Computed values

| compound | case | functional | remark | Hf 4f7/2 relative binding energy (substrate line set to zero) [eV] |
|---|---|---|---|---|
| hydroxylated monoclinic HfO2(-111), with 2.3 terminal OH and 2.3 bridging OH per nm² | surface Hf atom (bonded to 6 O, and to O of the adsorbate; 1.8 Å below the adsorbate-free surface's top heavy atom) beside intact adsorbed CO2, coverage 0.76 per nm² | PBEsol ΔSCF on r²SCAN+rVV10 geometries | its lab check passed, but had no case like this; at best metastable, as a reacted form is lower; less sure for a transition metal in a compound | 0.20 |